Calculated properties

Within DFT-r2SCAN, MgSrBaS<sub>2</sub>I<sub>2</sub> (space group Cmmm) (remark: doubtful) is found to have a hole mass (harmonic mean over directions) of 0.825 m_e. Pb<sub>3</sub>P<sub>2</sub>Se<sub>6</sub> (space group P-3) (under uniaxial strain of +2% in the [1-100] direction, other dimensions fixed) was studied in DFT-r2SCAN, where its hole mass (harmonic mean over directions) equals 0.321 m_e, its energy relative to the unstrained cell equals 1.735 meV/atom and its uniaxial stress, positive in tension equals 1.014 GPa. C<sub>34</sub>H<sub>16</sub> (space group P2<sub>1</sub>/c) (-2.25% biaxial (001) strain at constant perpendicular cell length) was studied in r2SCAN+rVV10, where its hole mass (harmonic mean over directions) equals 2.128 m_e, its energy relative to the unstrained cell equals 1.225 meV/atom and its mean in-plane stress, positive in tension equals -1.093 GPa. Within DFT-r2SCAN, BiBaLiICl<sub>5</sub> (space group P1) (remark: doubtful) is found to have a hole mass (harmonic mean over directions) of 2.108 m_e. Within rev-vdW-DF2, β-gallium(II) sulfide (space group P6<sub>3</sub>/mmc) ([11-20]–[1-100] shear strain: +4.5%) is found to have a hole mass (harmonic mean over directions) of 0.377 m_e, an energy relative to the unstrained cell of 5.583 meV/atom and a shear stress of 1.844 GPa. In2S3 (space group R-3c) (+0.75% uniaxial strain along [0001]) was studied in DFT-PBEsol, where its hole mass (harmonic mean over directions) equals 0.663 m_e, its energy relative to the unstrained cell equals 0.296 meV/atom and its uniaxial stress, positive in tension equals 0.617 GPa. Within DFT-HSE06, Ca3SnF2 (space group Cmcm) (at 1 GPa) (remark: doubtful) is found to have a hole mass (harmonic mean over directions) of 1.673 m_e. SnGa<sub>5</sub>La<sub>3</sub>O<sub>14</sub> (space group P321) (biaxially strained by -3% in the (0001) plane) was studied in DFT-PBEsol (remark: doubtful), where its hole mass (harmonic mean over directions) equals 3.914 m_e. Within r2SCAN+D3(BJ), γ-selenium(IV) oxide (biaxially strained by -3% in the (001) plane) is found to have a hole mass (harmonic mean over directions) of 2.359 m_e, an energy relative to the unstrained cell of 8.932 meV/atom and a mean in-plane stress, positive in tension of -3.337 GPa. BST50 (space group Fm-3m) was studied in DFT-PBEsol (remark: doubtful), where its hole mass (harmonic mean over directions) equals 1.105 m_e. Li<sub>3</sub>POSe<sub>3</sub> (space group Cm) was studied in DFT-r2SCAN, where its hole mass (harmonic mean over directions) equals 1.053 m_e. Within r2SCAN+rVV10, C10H6Cl2N2S2 (space group P-1) (at 2 GPa) is found to have a hole mass (harmonic mean over directions) of 3.922 m_e.